PBEsol gives neutral interstitial hafnium (Hf$_{i}$) in Hf$_3$CrAl$_3$Ge$_2$ (P31m, No. 157) (27-atom supercell) an electronic density of states near the Fermi level (within about 0.4 eV) of 0.593 states/eV per atom. HISS gives a (100)-oriented film of TaWAu (thickness: approx. 8 Å) a work function φ of 4.17 eV. r2SCAN gives Si substituting for P (site 6 of 7) in Ga4Al4P7As (Cm) (1 in 21) a unit-cell parameter a of 14.47 angstrom, a b-axis length of 3.862 angstrom, a lattice parameter c of 13.45 angstrom, a doped-site bond distance d$_{avg}$, averaged over the 4 nearest neighbours of 2.404 angstrom and a ΔV$_{atom}$/V$_{atom}$ of 0.484 %. HSEsol predicts that a 2D slab of ScPoBr (Pmmn, No. 59) (N = 2 layers) has a calculated smallest direct gap of 1.036 eV. HSE06 predicts that the (100) surface of BaNiSnGe$_2$ (I4mm, No. 107) (6.9 Å thick film) has a work function φ of 3.55 eV. HSE06 predicts that the (100) surface of Cd$_4$SSe$_2$Te (I$\bar{4}$2m, No. 121) (9.2 Å thick film) has an average nearest-neighbor distance ⟨d$_{NN}$⟩ of 2.530 angstrom, a film thickness (nucleus to nucleus) of 7.042 angstrom and a closest atom–atom distance of 2.395 angstrom. BEEF-vdW gives a (001) film of Pd2Au4In3 (about 8 Å thick (on the ordered crystal's own axes)) an electronic density of states near the Fermi level (within about 0.2 eV) of 0.347 states/eV per atom. PBEsol predicts that the (110) surface of DyTl (Pm-3m) (8.0 Å film) has a net spin moment of 2.28 μ_B/atom. PBEsol predicts that the (001) surface of RbSb (P212121) (12.7 Å film) has an electron affinity of 1.47 eV. r2SCAN predicts that the (11-20) surface of AgZn2Ga (R3m) (5.8 Å film) has an electronic density of states near the Fermi level (within about 0.2 eV) of 0.255 states/eV per atom. rVV10 gives a sheet of Zr2TiSn2Se10 (C2/m) (1 layer) a ΔH$_f$ of -0.73 eV per atom. HSE06 predicts that a manganese-for-molybdenum substitution (Mn$_{Mo}$) in A15 Mo$_3$Sn (1/24 substitution) (remark: doubtful: it includes the strain energy of another functional's geometry) has an energy of substitution of 0.52 eV. LDA predicts that a neutral Ti vacancy in Ti6Rh7Al16 (Fm-3m) (29-atom cell) has an electronic density of states near the Fermi level (within about 0.4 eV) of 0.632 states/eV per atom. optB88-vdW gives the (11-20) surface of BaSrCuGe (R3m) (8.6 Å film) a work function φ of 2.76 eV. rev-vdW-DF2 predicts that the (100) surface of RuPS (P21/c) (16.0 Å film) (remark: doubtful: it includes the strain energy of another functional's geometry) has a specific surface energy of 1.55 J/m2. r²SCAN+D3(BJ)-ATM gives a neutral Ta-on-Rh antisite (next to 12 Rh) in TaRh7 (Fm-3m) (32-atom cell, Rh-rich) a formation energy of -0.01 eV. PET-OMat-S (machine-learned potential) predicts that FeRu3Co2Ni2 (Fmm2) has a mean atomic volume of 12.0 A^3/atom. r2SCAN predicts that an arsenic-for-germanium substitution (As$_{Ge}$) (site 1 of 3) in La$_2$Pt$_3$HfGe$_4$ (C222, No. 21) (1/12 substitution) has an electronic density of states near the Fermi level (within about 0.4 eV) of 0.341 states/eV per atom. PBEsol predicts that a silicon-for-boron substitution (Si$_{B}$) (site 1 of 2) in InAl$_3$B$_2$As$_6$ (P1, No. 1) (1/4 substitution) (remark: doubtful) has a total spin magnetic moment of the cell of 0.000 μB and a highest spin magnetic moment among all atomic sites of 0.000 μB. PBEsol predicts that the (100) surface of NiAu$_2$In (I4/mmm, No. 139) (6.1 Å thick film) has an electronic density of states near the Fermi level (within about 0.2 eV) of 0.603 states/eV per atom. rev-vdW-DF2 gives Lu substituting for Ta (site 1 of 2) in 6R-TaS2 (R3m) (1 in 8) an electronic density of states near the Fermi level (within about 0.4 eV) of 0.447 states/eV per atom. B3PW91 gives a selenium-for-tellurium substitution (Se$_{Te}$) (site 2 of 3) in BaLaCuTe$_3$ (Pnma, No. 62) (x_Se = 8.33%) a calculated largest gap near E$_F$ of 1.876 eV and a calculated electronic gap between occupied and empty levels of 1.876 eV. LMBJ gives Hg substituting for Al (6-fold site) in Bi2Al4O9 (Pbam) (1 in 8) (remark: doubtful) a total spin magnetic moment of the cell of 1 μB. SevenNet-l3i5 (machine-learned potential) predicts that Ge$_3$Sn$_2$Pb$_3$ (Fmm2, No. 42) (remark: doubtful: the cell and its end members may not have kept one structure) has an E$_{mix}$ (ref. Ge$_3$Sn$_5$ and Ge$_3$Pb$_5$, both Fmm2) of 34.16 meV per atom. r2SCAN predicts that a cobalt-for-palladium substitution (Co$_{Pd}$) (next to 4 Mo and 8 Pd) in MgMoPd$_6$ (P4/mmm, No. 123) (1/24 substitution) has an energy of substitution of 0.73 eV. r2SCAN gives Ag$_2$TeS (Cmc2$_1$, No. 36) an electronic density of states near the Fermi level (within about 0.2 eV) of 0.102 states/eV per atom. SG4 predicts that the (10$\bar{1}$1) surface of BaCu$_4$P$_2$ (R$\bar{3}$m, No. 166) (6.9 Å thick film) (remark: doubtful: the cells may differ in a second way, such as a distortion that only some of them made, so their differences needn't come from the stated change) has a work function φ of 1.42 eV. HSE06 gives Sc4AlInN6 (Cmmm) a mass density of 5.066 g cm⁻³, an average nearest-neighbor distance ⟨d$_{NN}$⟩ of 2.163 angstrom, a unit-cell parameter a of 4.468 angstrom, a b-axis length of 13.34 angstrom, a lattice parameter c of 4.462 angstrom and an average bond length from In to its 6 closest atoms of 2.254 angstrom. r2SCAN predicts that a neutral yttrium vacancy (V$_{Y}$) in YRh$_2$As$_2$ (P4/nmm, No. 129) (30-atom supercell) has a mean outward displacement of first-shell atoms from the defect site of -0.002 angstrom and a maximum host-atom displacement of 0.069 angstrom. Experiment gives Ir (fcc, Fm-3m) a band gap of 0 eV (a metal, no gap). HISS gives Ir (P6$_3$/mmc, No. 194) a calculated band gap of 0.00 eV. WC predicts that a neutral copper vacancy (V$_{Cu}$) in LaNi$_3$Cu$_2$ (P6/mmm, No. 191) (36-atom host supercell, chemical potentials taken from the elemental phases) (remark: doubtful: it includes the strain energy of another functional's geometry) has a formation energy of 1.20 eV. HSE06 predicts that SrPdTe (P-6m2) (remark: doubtful) has a calculated smallest direct gap of 0.501 eV.